Simulation summary

CrRaP₂O₇ (P1̄, no. 2) by r2SCAN+U -> NN P–O separation 1.49 angstrom, NN Cr–O separation 2.02 angstrom, NN Ra–O separation 2.80 angstrom
C12H12CdCl2N4 (P-1) by r2SCAN+rVV10 -> calculated VBM–CBM gap 3.76 eV